Q: What does DD-PBE0 on HSE06 geometries give for the lithium–scandium complex ($\mathrm{Li_{Al}}$–$\mathrm{Sc_{Al}}$) in wurtzite AlN (charge +1, spin 3/2, about Cs symmetry, nucleus: Al with 4 N at 1.85 to 1.91 Å, 1.91 Å from the atom with the most spin, mean of 2 alike)?
A: The quadrupole coupling eQVzz/h of ²⁷Al is 5.04 MHz and the net spin on the atom (in its Voronoi cell) is -0.003 electrons.

Task: estimate the HSE06 result for a substitutional boron impurity at the sulfur site in galena (PbS) in Fm$\bar{3}$m (remark: spin-orbit coupling matters here, and is left out; a charge may not be stable; this method missed its lab check).
Answer: transition level above valence band (+3/-3) 0.51 eV and transition level below conduction band (+3/-3) 0.29 eV

Q: What does rev-vdW-DF2 with HSE06 band edges give for an interstitial potassium atom in orthorhombic Sb$_{2}$Se$_{3}$ (chemical potentials referenced to the elemental phases) (remark: a lower state may be missing; not converged with the cell's size; not checked against measurements)?
A: The formation energy with Fermi level in mid gap is -0.91 eV and the most stable charge with Fermi level in mid gap is 1 e.

Q: What does ωB97X-D3(BJ) give for the ligand redistribution SnH$_{2}$(CH$_{3}$)$_{2}$(g) + SiH$_{4}$(g) → SnH$_{3}$(CH$_{3}$)(g) + SiH$_{3}$CH$_{3}$(g)?
A: The Sn-H distance (new bond in the first product) is 1.71 Å, the Sn-H Mayer bond order (new bond in the first product) is 0.95, the Hirshfeld charge on the Sn in the first product is 0.39 e, the Si-C distance (new bond in the second product) is 1.87 Å, the Si-C Mayer bond order (new bond in the second product) is 1.10 and the Hirshfeld charge on the Si in the second product is 0.31 e.

Task: estimate the HSE06 on r2SCAN+rVV10 geometries result for a freestanding Hf$_{0.5}$Zr$_{0.5}$O$_{2}$ membrane with (001) faces and 6 cation layers, derived from the polar oIII polymorph (Pca2_1) (polar axis ∥ c, alternating Hf/Zr planes, 2 H$_{2}$O added per face per 26 Å², +/− faces from as-cut P) (remark: the same calculation in r2SCAN+rVV10 missed its lab check; the film left that phase as it relaxed, and what it became depends on the search; rough, as the bare film leaves this phase).
Answer: energy change from the bare film (per H2O taken up, negative if favorable) -1.212 eV

Task: estimate the PBE0-D3(BJ)//ωB97X-D3(BJ) result for the reactant complex of the gas-phase abstraction Sc(Me-amd)3 + OH → Sc(CH3NC(CH2)NCH3)(Me-amd)2 + H2O (doublet; Me-amd: N,N'-dimethylacetamidinate) (remark: not checked against measurements).
Answer: enthalpy at 298 K relative to the separated reactants -135.5 kJ/mol

Q: What does ωB97X-D3(BJ) give for gaseous Co(MeCp)(chd) (name: (1,3-cyclohexadiene)(methylcyclopentadienyl)cobalt)?
A: The zero-point energy is 6.532 eV.

Q: What does LAK + Landauer transport give for Ti on the Si site at the (101) twin boundary in MnP-type NiSi (solute coverage of 1.98 nm⁻²) (remark: the same calculation in r2SCAN missed its lab check on pure metals' clean boundaries; a lower structure may exist; may not be converged)?
A: The specific resistance added to the clean boundary's is 0.45 fΩ m², the specific resistance is 2.20 fΩ m², the mean electron reflection probability is 57.7 % and the Landauer conductance per area is 0.2620 ×10¹⁵ S/m².